Calculated properties

Task: estimate the CCSD(T)//ωB97X-D3(BJ) result for the appearance of F⁺ from gaseous GeF₂(OH)₂ under electron impact (co-products: GeF(OH)₂ + 2 e⁻) (remark: not checked against measurements).
Answer: Eth (thermochemical, 0 K) 22.88 eV

Q: What does CCSD(T)//ωB97X-D3(BJ) give for electron-attachment-induced dissociation of gaseous SnS into S⁻ and a neutral tin atom (remark: not checked against measurements; an atom's spin-orbit lowering may be too small)?
A: The Eth (thermochemical, 0 K) is 2.79 eV.